Simulation summary

Compound  Symmetry  Theory  Result
KCr3Se3  P63/m  r2SCAN  electron effective mass in the ab plane 6.2 m_e; electron effective mass along c 0.42 m_e
Na(NO3)2(O2)  No. 2  r2SCAN+rVV10  effective electron mass m*e (∥ [1−1−1]) 5.0 m_e
Ca2AmNbO6  No. 7  r2SCAN  me* at 2° from the ab-plane normal 4.8 m_e; electron effective mass along the b axis 7.8 m_e; electron m* at 2° relative to the a axis 20 m_e
UHI2  No. 160  r2SCAN+rVV10  electron effective mass in the ab plane 1.1 m_e; electron effective mass along c 1.7 m_e
C5H5AlBr3N  P21/c  r2SCAN+rVV10  electron m* at 11° relative to the a axis 7.3 m_e; me* at 11° from the ab-plane normal 17 m_e; electron effective mass along the b axis 22 m_e
KNpTaO6  No. 74  r2SCAN  electron effective mass along the b axis 2.0 m_e; electron effective mass along c 5.0 m_e; electron effective mass along the a axis 9.1 m_e
C4H12BrN  No. 129  r2SCAN+rVV10  electron effective mass in the ab plane 0.58 m_e; electron effective mass along c 3.0 m_e
Fr2Zr(PO4)2  No. 164  r2SCAN  electron effective mass in the ab plane 0.90 m_e
AgPt2Se4  P2/m  r2SCAN  me* at 14° from c 0.30 m_e; me* perpendicular to that axis 0.20 m_e
Ca3YRhO6  R-3c  r2SCAN  electron effective mass in the ab plane 5.3 m_e; electron effective mass along c 4.4 m_e
CsCuNiCl6  C2  r2SCAN+U+rVV10  electron effective mass along the b axis 1.0 m_e; effective mass mn* for electrons 2° away from [101] 10 m_e; effective mass mn* for electrons 13° away from [10−1] 25 m_e
NaErSe2  No. 166  r2SCAN  electron effective mass in the ab plane 0.44 m_e; electron effective mass along c 0.71 m_e
SrTmInBr6  No. 163  r2SCAN+rVV10  electron effective mass in the ab plane 1.5 m_e; electron effective mass along c 0.90 m_e
BaSr3Mo4O12  P4/nmm  r2SCAN+U  electron effective mass in the ab plane 3.2 m_e; electron effective mass along c 10 m_e
Li2MgTeSe4  No. 74  r2SCAN  electron effective mass along the b axis 0.15 m_e; electron effective mass along c 0.30 m_e; electron effective mass along the a axis 0.39 m_e
C10H8I2N2O2Pb  No. 15  r2SCAN+rVV10  me* at 2° from c 6.9 m_e; electron effective mass along the b axis 8.2 m_e; CB effective mass me* at 2° from the a* direction 22 m_e
C5H9Br3O2  No. 11  r2SCAN+rVV10  me* at 9° from c 1.1 m_e; CB effective mass me* at 9° from the a* direction 2.4 m_e; electron effective mass along the b axis 18 m_e
BaHgF6  No. 166  r2SCAN  electron effective mass in the ab plane 10 m_e; electron effective mass along c 16 m_e
Rb2NaNp3S8  No. 7  r2SCAN+rVV10  electron effective mass along the b axis 3.2 m_e; electron effective mass along c 4.4 m_e
HgV2O6  Pbca  r2SCAN  electron effective mass along the a axis 1.8 m_e; electron effective mass along the b axis 8.3 m_e; electron effective mass along c 9.8 m_e
SrCoSbO5  C2/c  r2SCAN+U  electron m* at 6° relative to the a axis 12 m_e; electron effective mass along the b axis 12 m_e; me* at 6° from the ab-plane normal 27 m_e
Cs4InSbCl12  No. 123  r2SCAN+rVV10  electron effective mass in the ab plane 1.2 m_e; electron effective mass along c 2.0 m_e
CuPtIrS4  No. 74  r2SCAN  electron effective mass along c 0.24 m_e; electron effective mass along the b axis 0.29 m_e; electron effective mass along the a axis 0.41 m_e
RbNa2In3Br6  No. 12  r2SCAN+rVV10  electron effective mass along the b axis 0.66 m_e; me* at 4° from c 0.71 m_e; CB effective mass me* at 4° from the a* direction 1.2 m_e
caesium tetrachloroferrate(III)  No. 62  r2SCAN+U+rVV10  electron effective mass along the b axis 37 m_e
C4H6N11NaO2  No. 15  r2SCAN+rVV10  effective mass mn* for electrons 29° away from [101] 1.5 m_e; electron effective mass along the b axis 4.2 m_e; effective mass mn* for electrons 15° away from [10−1] 19 m_e
C15H18Cl2S2  No. 15  r2SCAN+rVV10  me* at 7° from c 3.3 m_e; CB effective mass me* at 7° from the a* direction 8.0 m_e; electron effective mass along the b axis 14 m_e
K2NbO2F3  Pnma  r2SCAN  electron effective mass along the b axis 0.50 m_e
Sn2SiS4  No. 14  r2SCAN+rVV10  CB effective mass me* at 31° from the a* direction 0.44 m_e; electron effective mass along the b axis 1.3 m_e; me* at 31° from c 1.3 m_e
CaYCuTe3  No. 11  r2SCAN+rVV10  electron effective mass along the b axis 0.25 m_e; electron effective mass along the a axis 0.28 m_e; me* (⊥ ab) 22 m_e
C10H7ClN2O2  No. 4  r2SCAN+rVV10  electron effective mass along the b axis 2.1 m_e; electron effective mass along the a axis 2.6 m_e
ordered Cs0.5Rb1.5InBr3  No. 12  r2SCAN+rVV10  electron effective mass along the b axis 0.40 m_e; me* at 3° from the ab-plane normal 0.63 m_e; electron m* at 3° relative to the a axis 1.4 m_e